Crystal & Space group & Method & Elastic shear modulus [GPa] & Elastic modulus (E) [GPa] \\
\hline
BaCa7Ta12O38 & R3 & DFT (r2SCAN) & 38 & 101 \\
chalcopyrite silver aluminium telluride & - & r2SCAN+rVV10 & 17 & 46 \\
Zr2Co2Ga & Immm & DFT (r2SCAN) & 55 & 146 \\
Heusler LaCu$_2$In & - & DFT (r2SCAN) & 24 & 66 \\
Ca$_2$Au$_5$Zn$_5$ & Pmmm, #47 & DFT (r2SCAN) & 32 & 87 \\
Ba4Rh & Cmmm & r2SCAN+rVV10 & 5 & 13 \\
Th$_5$PSe$_4$ & I4/mmm, #139 & r2SCAN+rVV10 & 35 & 96 \\
AgAl$_3$P$_2$Te$_2$ & P-4m2, #115 & r2SCAN+rVV10 & 26 & 69 \\
Nb$_8$Ni$_2$PdSb$_4$ & I-42m, #121 & DFT (r2SCAN) & 69 & 180 \\
ilmenite-type magnesium metagermanate & - & r2SCAN+U & 108 & 271 \\
olivine-type Ca$_2$GeS$_4$ & - & DFT (r2SCAN) & 20 & 52 \\
Cs2BaP2O6 & R-3m & r2SCAN+rVV10 & 20 & 54 \\